DFT results

Crystal, System, Functional, Remark, Result
FePTe3, "neutral vacancy on the P sublattice in a sheet, 30 atoms per supercell", DFT (r2SCAN), "doubtful: the moment doesn't fit the electron count, so bands are partly filled on this k-mesh", net spin moment of the cell 6.783 μB; largest spin moment on one atom 1.373 μB
InBi, "(100) film, about 12 Å thick, with P for the outermost Bi", DFT-PBEsol, -, mean distance to the nearest neighbour 2.809 Å; height between the outermost atoms 9.213 Å; distance from a replaced site to the nearest atom of the rest of the film 2.608 Å